crystal & case & method & remark & O 1s BE shift (initial state only) vs. mean O BE of the defect-free film [eV] & initial-state O 1s core-level binding energy shift relative to the same atom in the defect-free structure [eV] \\
\hline
InGaZnO4 (amorphous, quench rate = 3 K/ps) & O atom (bonded to 2 In and 2 Zn; 3.14 Å from the defect) at an O vacancy (charge 0; the missing O was bonded to 2 In and 1 Zn; nearest metals In at 1.8 Å, In at 1.9 Å, Zn at 2.0 Å, Ga at 3.0 Å and Zn at 3.4 Å) & r²SCAN & not checked against measurements; a learned potential made the glass; with the core hole its sign may differ & 0.21 & -0.13 \\